[DFT-r2SCAN] Ca3Si2P4 (space group P2_1/c, No. 14), evaluated at temperature T = 600 K: frequency at which the normalised accumulated lattice thermal conductivity reaches 50% = 64 cm^-1, frequency at which the normalised accumulated lattice thermal conductivity reaches 90% = 147 cm^-1
[DFT-r2SCAN] BaSbO2Cl (space group Cmcm), at 600 K: frequency at 50% cumulative lattice thermal conductivity for 100 nm grains = 64 cm^-1, frequency at 90% cumulative lattice thermal conductivity for 100 nm grains = 390 cm^-1